Ti-Cu-Ag compound TiCuAg (P6/mmm) by PET-OMAD-S (machine-learned potential) => shear modulus (Hill average) 40.12 GPa, Young's modulus (Hill average) 109.2 GPa, elastic constant C11 224.7 GPa, elastic constant C12 125.9 GPa, elastic constant C13 62.78 GPa, elastic constant C33 236.1 GPa
HfPdFeGa (I-4m2) by AM05 => density of states within about 0.4 eV of the Fermi level 0.642 states/eV per atom, largest spin moment on one atom 1.369 μB